monoclinic Al₂GaPSb₂ [Cm, no. 8] by r²SCAN => lattice constant a 7.257 Å, lattice parameter b 12.58 Å, unit-cell parameter c 4.197 Å
triclinic Sn₁₃Fe₂ [P-1, no. 2] by GGA-PBEsol => lattice constant a 6.869 Å, lattice parameter b 6.963 Å, unit-cell parameter c 8.527 Å, ρ_calc 7.356 g/cm^3, nearest-neighbor distance averaged over all atoms 2.603 Å, separation of the closest pair of atoms 2.431 Å
Mg9InGa2 [P4/mmm], Ge substituting for Ga, 25% Ge by r²SCAN (remark: doubtful: the k-mesh, or the interpolation on it, may be too coarse) => lattice constant a 4.382 Å, unit-cell parameter c 12.95 Å
monoclinic Sb₂AsS₂ [C2/m, no. 12], Ru_Sb (3-fold site), substituted fraction x = 1/12 by r2SCAN+D3(BJ) => lattice constant a 10.69 Å, lattice parameter b 3.908 Å, unit-cell parameter c 12.23 Å, ⟨dNN⟩ (dopant site, 3-fold coordination) 2.343 Å, volume change per atom -2.960 %